Ge vacancy near the SiO2 interface with fully relaxed (001)-oriented Si0.25Ge0.75, d_int = 6.1 Å in Si0.25Ge0.75 (interface #2), 1NN shell: 3 Ge, 1 Si / TASK (remark: one site in one model; shallow levels aren't counted; a nearby site is lower; a lower state of another sort isn't counted) / stable charge with the Fermi level at the VBM of Si0.25Ge0.75: 0.00 e / stable charge with the Fermi level at the CBM of Si0.25Ge0.75: -2 e